Relaxed structures from a DFT study of 4H-SiC (P63mc) with S on 1.56% of the C sites (7.6×10²⁰ cm⁻³); periodic array of neutral dopants, site beside 4 Si (hexagonal), at the undoped r2SCAN lattice

They can include metastable forms, forms that only their symmetry keeps from distorting, and reference structures, such as a clean host or a free molecule. Many lattices were held, and may come from another functional.

A doped cell (63 C, 1 S and 64 Si atoms), relaxed in r2SCAN on the undoped crystal's lattice:
128
Lattice="0 0 10.0772 12.3113 0 0 -6.1556 10.6619 0" pbc="T T T"
Si 6.147 0.002 0.006
Si 4.622 2.669 0.003
Si -0.001 5.328 0.004
Si 3.075 5.323 0.006
Si -1.542 7.997 0.004
C 0.016 0.009 1.85
C 3.079 0.003 1.883
C 6.153 0.001 1.892
C 9.216 0.008 1.862
C 1.542 2.665 1.883
C 4.623 2.669 1.882
C 7.693 2.667 1.887
C 10.767 2.669 1.882
C -3.077 5.331 1.887
C 0.002 5.33 1.893
C 3.077 5.328 1.892
C 6.156 5.329 1.887
C -1.539 7.998 1.893
C 1.539 7.996 1.892
C 4.615 7.977 1.862
C 7.695 7.991 1.882
Si 4.62 9.775 2.279
Si 0 1.788 2.511
Si 3.085 1.781 2.517
Si 6.152 1.779 2.521
Si 9.232 1.789 2.509
Si -1.538 4.444 2.521
Si 1.537 4.433 2.535
Si 4.617 4.438 2.521
Si 7.697 4.444 2.517
Si -3.076 7.108 2.521
Si -0.006 7.105 2.525
Si 3.07 7.097 2.514
Si 6.165 7.1 2.509
Si -4.607 9.768 2.511
Si -1.548 9.777 2.535
Si 1.526 9.772 2.514
C -0.019 1.835 4.378
C 3.116 1.799 4.391
C 6.158 1.779 4.416
C 9.216 1.799 4.411
C -1.542 4.444 4.414
C 1.539 4.426 4.423
C 4.62 4.443 4.416
C 7.699 4.445 4.412
C -3.078 7.104 4.414
C -0.005 7.105 4.417
C 3.056 7.079 4.414
C 6.167 7.082 4.411
C -4.576 9.728 4.378
C -1.553 9.781 4.423
C 1.503 9.769 4.414
S 4.679 9.809 4.443
Si 6.113 0.003 5.043
Si -1.533 2.673 5.04
Si 4.62 2.667 5.038
Si 7.676 2.684 5.042
Si -3.07 5.335 5.041
Si 0.006 5.32 5.041
Si 3.059 5.292 5.043
Si 6.163 5.306 5.042
Si -4.607 7.998 5.04
Si -1.545 8.007 5.041
Si 1.523 7.987 5.047
Si 3.039 0.048 5.079
Si 9.026 0.112 5.118
Si 1.561 2.608 5.079
Si 4.61 7.761 5.118
Si 0.546 0.315 5.273
C 6.157 0.002 6.93
C 9.211 0.009 6.95
C -1.536 2.666 6.926
C 4.618 2.666 6.932
C 7.694 2.671 6.928
C -3.077 5.332 6.927
C -0.004 5.334 6.928
C 3.081 5.331 6.93
C 6.16 5.327 6.928
C -4.615 7.999 6.926
C -1.538 7.992 6.928
C 1.534 7.994 6.929
C 4.613 7.973 6.95
C 1.547 2.715 6.962
C -3.031 10.644 6.962
C 6.129 10.646 7.003
Si 1.568 0.905 7.48
Si 4.623 0.885 7.573
Si 7.669 0.903 7.572
Si 10.772 0.893 7.562
Si 0.01 3.564 7.568
Si 3.078 3.562 7.573
Si 6.154 3.553 7.561
Si 9.235 3.557 7.557
Si -1.537 6.221 7.556
Si 1.536 6.211 7.56
Si 4.616 6.19 7.572
Si 7.698 6.219 7.557
Si -3.065 8.889 7.568
Si -0.009 8.887 7.56
Si 3.066 8.878 7.556
Si 6.159 8.883 7.562
C 1.559 0.9 9.43
C 9.232 3.556 9.45
C 7.696 6.217 9.45
C 3.077 8.885 9.446
C 4.624 0.895 9.463
C 7.683 0.896 9.454
C 10.768 0.895 9.451
C -0.002 3.555 9.46
C 3.087 3.557 9.463
C 6.159 3.556 9.452
C -1.537 6.221 9.454
C 1.54 6.218 9.456
C 4.617 6.206 9.454
C -3.078 8.883 9.46
C -0.001 8.887 9.456
C 6.159 8.878 9.451
Si 0.028 0.016 10.028
Si 9.222 0.011 10.044
Si 4.621 7.981 10.044
Si 3.076 0.008 10.072
Si -1.541 2.672 10.074
Si 1.545 2.66 10.072
Si 7.694 2.673 10.076
Si -3.075 5.332 10.074
Si 6.162 5.326 10.076
Si -4.612 7.992 10.074
Si 1.535 7.994 10.075

A doped cell (63 C, 1 S and 64 Si atoms), relaxed in r2SCAN on the undoped crystal's lattice:
128
Lattice="0 0 10.0772 12.3113 0 0 -6.1556 10.6619 0" pbc="T T T"
Si 3.084 0 0.001
Si 6.149 0 0.001
Si 1.542 2.671 0.001
Si 4.617 2.665 0.002
Si 7.691 2.671 0.001
Si -3.077 5.331 0
Si -0.001 5.331 0
Si 3.075 5.325 0.001
Si 6.159 5.325 0.001
Si -1.539 7.996 0
C 0.019 0.011 1.86
C 3.08 0.001 1.889
C 6.154 0.001 1.889
C 9.215 0.011 1.86
C -1.539 2.667 1.888
C 1.541 2.666 1.889
C 4.617 2.665 1.886
C 7.692 2.666 1.889
C -3.078 5.331 1.889
C 0 5.331 1.889
C 3.078 5.329 1.889
C 6.155 5.329 1.889
C -4.616 7.996 1.888
C -1.539 7.996 1.889
C 1.538 7.996 1.888
C 4.617 7.975 1.86
Si 4.617 9.773 2.251
Si 0.003 1.789 2.51
Si 3.081 1.779 2.52
Si 6.152 1.779 2.52
Si 9.23 1.789 2.51
Si -1.539 4.447 2.521
Si 1.538 4.443 2.521
Si 4.617 4.438 2.52
Si 7.696 4.443 2.521
Si -3.074 7.106 2.521
Si -0.004 7.106 2.521
Si 3.069 7.099 2.51
Si 6.165 7.099 2.51
Si -4.605 9.77 2.51
Si -1.539 9.772 2.521
Si 1.527 9.77 2.51
C 0.009 1.813 4.407
C 3.084 1.78 4.414
C 6.15 1.78 4.414
C 9.225 1.813 4.407
C -1.539 4.444 4.414
C 1.537 4.444 4.415
C 4.617 4.435 4.414
C 7.697 4.444 4.415
C -3.076 7.107 4.414
C -0.001 7.107 4.414
C 3.051 7.083 4.407
C 6.182 7.083 4.407
C -4.581 9.763 4.407
C -1.539 9.771 4.415
C 1.504 9.763 4.407
S 4.617 9.773 4.438
Si 3.102 0.01 5.049
Si 6.132 0.01 5.049
Si -1.539 2.68 5.047
Si 1.559 2.681 5.049
Si 4.617 2.665 5.042
Si 7.674 2.681 5.049
Si -3.075 5.333 5.043
Si -0.003 5.333 5.043
Si 3.074 5.305 5.049
Si 6.159 5.305 5.049
Si -4.604 7.989 5.047
Si -1.539 7.993 5.043
Si 1.526 7.989 5.047
Si 0.273 0.157 5.151
Si 8.961 0.157 5.151
Si 4.617 7.681 5.151
C -1.539 2.667 6.928
C 1.542 2.675 6.932
C 4.617 2.665 6.932
C 7.691 2.675 6.932
C -3.077 5.331 6.928
C -0.001 5.331 6.928
C 3.072 5.324 6.932
C 6.162 5.324 6.932
C -4.615 7.996 6.928
C -1.539 7.995 6.928
C 1.538 7.996 6.928
C -3.068 10.66 6.932
C -0.009 10.66 6.932
C 0.013 0.008 6.962
C 9.22 0.008 6.962
C 4.617 7.981 6.962
Si 1.567 0.905 7.562
Si 4.617 0.886 7.566
Si 7.666 0.905 7.562
Si 10.772 0.895 7.561
Si 0.006 3.56 7.561
Si 3.076 3.555 7.566
Si 6.157 3.555 7.566
Si 9.228 3.56 7.561
Si -1.539 6.219 7.554
Si 1.536 6.212 7.561
Si 4.617 6.186 7.562
Si 7.697 6.212 7.561
Si -3.07 8.887 7.561
Si -0.008 8.887 7.561
Si 3.072 8.882 7.561
Si 6.161 8.882 7.561
C 10.772 0.893 9.447
C 3.074 8.883 9.447
C 6.159 8.883 9.447
C 1.553 0.897 9.451
C 4.617 0.891 9.457
C 7.68 0.897 9.451
C 0.001 3.554 9.454
C 3.08 3.553 9.457
C 6.154 3.553 9.457
C 9.233 3.554 9.454
C -1.539 6.219 9.452
C 1.539 6.219 9.454
C 4.617 6.203 9.451
C 7.694 6.219 9.454
C -3.077 8.886 9.454
C -0.001 8.886 9.454
Si 0.015 0.009 10.04
Si 9.218 0.009 10.04
Si 4.617 7.979 10.04
Si -1.539 2.671 10.074
Si -4.612 7.993 10.074
Si 1.534 7.993 10.074

A doped cell (63 C, 1 S and 64 Si atoms), relaxed in r2SCAN on the undoped crystal's lattice:
128
Lattice="0 0 10.0772 12.3113 0 0 -6.1556 10.6619 0" pbc="T T T"
Si 4.616 2.665 0.006
Si 7.696 2.665 0.006
Si -3.077 5.332 0.002
Si 0 5.34 0.003
Si 3.077 5.332 0.002
Si 6.156 5.332 0.006
Si -1.531 7.992 0.003
Si 1.531 7.992 0.003
Si 0 10.661 0.002
S 0 0 1.889
C 3.114 0.01 1.88
C 6.156 0.003 1.889
C 9.197 0.01 1.88
C 1.566 2.692 1.88
C 4.621 2.668 1.892
C 7.69 2.668 1.892
C 10.746 2.692 1.88
C 0 5.335 1.888
C 3.08 5.33 1.889
C 6.156 5.326 1.892
C 9.231 5.33 1.889
C -1.535 7.994 1.888
C 1.535 7.994 1.888
C 4.607 7.96 1.88
C 7.704 7.96 1.88
Si 3.09 1.784 2.517
Si 6.156 1.781 2.523
Si 9.221 1.784 2.517
Si 4.62 4.44 2.523
Si 7.691 4.44 2.523
Si -1.542 4.466 2.523
Si 1.542 4.466 2.523
Si -3.06 7.093 2.523
Si 0 7.108 2.51
Si 3.06 7.093 2.523
Si 6.156 7.094 2.517
Si -1.517 9.765 2.523
Si 1.517 9.765 2.523
Si 0 2.086 2.615
Si -4.349 9.619 2.615
Si 4.349 9.619 2.615
C 0 1.801 4.439
C 3.078 1.777 4.414
C 6.156 1.776 4.417
C 9.234 1.777 4.414
C -1.541 4.448 4.415
C 1.541 4.448 4.415
C 4.616 4.443 4.417
C 7.695 4.443 4.417
C -3.074 7.103 4.415
C 0 7.108 4.409
C 3.074 7.103 4.415
C 6.156 7.108 4.414
C -4.596 9.761 4.439
C -1.533 9.773 4.415
C 1.533 9.773 4.415
C 4.596 9.761 4.439
Si 0 0 5.023
Si 6.156 0.002 5.044
Si 4.621 2.668 5.041
Si 7.691 2.668 5.041
Si 0 5.335 5.04
Si 3.08 5.33 5.044
Si 6.156 5.327 5.041
Si 9.231 5.33 5.044
Si -1.535 7.994 5.04
Si 1.535 7.994 5.04
Si 3.101 0.006 5.052
Si 9.21 0.006 5.052
Si 1.556 2.683 5.052
Si 10.756 2.683 5.052
Si 4.61 7.973 5.052
Si 7.701 7.973 5.052
C 0 0 6.916
C 6.156 0 6.929
C -1.543 2.675 6.928
C 1.543 2.675 6.928
C 4.618 2.666 6.929
C 7.693 2.666 6.929
C -3.078 5.331 6.929
C 0 5.333 6.928
C 3.078 5.331 6.929
C 6.156 5.33 6.929
C -4.61 7.988 6.928
C -1.537 7.996 6.928
C 1.537 7.996 6.928
C 4.61 7.988 6.928
C -3.067 10.661 6.928
C 3.067 10.661 6.928
Si 1.559 0.9 7.523
Si 10.752 0.9 7.523
Si 6.156 8.862 7.523
Si 4.625 0.892 7.563
Si 7.686 0.892 7.563
Si 0 3.561 7.56
Si 3.085 3.559 7.563
Si 6.156 3.554 7.564
Si 9.226 3.559 7.563
Si -1.54 6.219 7.56
Si 1.54 6.219 7.56
Si 4.616 6.21 7.563
Si 7.695 6.21 7.563
Si -3.072 8.882 7.56
Si 0 8.886 7.56
Si 3.072 8.882 7.56
C 1.558 0.899 9.421
C 10.754 0.899 9.421
C 6.156 8.863 9.421
C 4.621 0.89 9.453
C 7.691 0.89 9.453
C 0 3.555 9.455
C 3.081 3.557 9.453
C 6.156 3.554 9.457
C 9.23 3.557 9.453
C -1.541 6.218 9.453
C 1.541 6.218 9.453
C 4.616 6.215 9.453
C 7.695 6.215 9.453
C -3.077 8.884 9.455
C 0 8.887 9.453
C 3.077 8.884 9.455
Si 0 0 9.776
Si 3.091 0 10.07
Si 9.221 0 10.07
Si -1.546 2.676 10.07
Si 1.546 2.676 10.07
Si -4.611 7.985 10.07
Si 4.611 7.985 10.07
